First-principles data

compound, symmetry, theory, remark, result
AlBNAs, "R3m, rhombohedral", WC, doubtful: the gap is so narrow that the bands may be inverted, hole mass (harmonic mean over directions) 0.309 m_e
Y2ScInN4, "Cmmm, orthorhombic", TASK, -, hole mass (harmonic mean over directions) 0.451 m_e
Cd2HgMgSe4, "Pmm2, orthorhombic", DFT-r2SCAN, doubtful, hole mass (harmonic mean over directions) 0.265 m_e
ZnCd2HgS3Se, "Pm, monoclinic", DFT-PBEsol, -, hole mass (harmonic mean over directions) 0.161 m_e; shear modulus (Hill average) 19.18 GPa; Young's modulus (Hill average) 52.08 GPa; highest zone-centre vibration of the computed cell 294.0 cm⁻¹; energy of mixing from Cd3HgS3Se and Zn3HgS3Se in the Amm2 structure 14.66 meV/atom; Poisson's ratio (Hill average) 0.358
SrCaMgAs2, "Cmc21, orthorhombic", DFT-HSE06, -, hole mass (harmonic mean over directions) 0.342 m_e; highest zone-centre vibration of the computed cell 298.4 cm⁻¹
K2CrOCl5, Cm, rev-vdW-DF2+U, doubtful, hole mass (harmonic mean over directions) 2.870 m_e
AuSbO4, "C2/c, monoclinic", rVV10, doubtful, hole mass (harmonic mean over directions) 4.295 m_e
KNaTeCl6, P312, DFT-r2SCAN, doubtful, hole mass (harmonic mean over directions) 3.406 m_e
Cs2RbWO3F3, R3, DFT-r2SCAN, doubtful, hole mass (harmonic mean over directions) 5.833 m_e
CsCdP, "P-6m2, hexagonal", DFT-PBEsol, doubtful: the gap is so narrow that the bands may be inverted, hole mass (harmonic mean over directions) 0.189 m_e
CsNaLiP, R3m, OFR2, doubtful: the gap is so narrow that the bands may be inverted, hole mass (harmonic mean over directions) 0.804 m_e
YGaTe2, "Amm2, orthorhombic", MS-PBEl, doubtful, hole mass (harmonic mean over directions) 0.288 m_e